DFT results

Q: What does RPA@r2SCAN give for Te2O2SeS in Pm (remark: doubtful: the cell and its end members may not have kept one structure)?
A: The energy of mixing from TeOSe and TeOS in the P21/m structure is 5.972 meV/atom.